First-principles data

| Formula | Symmetry | System | Functional | Remark | Result |
|---|---|---|---|---|---|
| BeCdGe$_2$P$_4$ | I$\bar{4}$ | indium on the cadmium site, in the growth that favours it most | r2SCAN with HSE06 band edges | further charges may be stable | midgap formation energy 0.04 eV |
| MoS2 | P63/mmc | - | DFT-HSE06 | - | calculated energy band gap of an isolated layer 2.14 eV |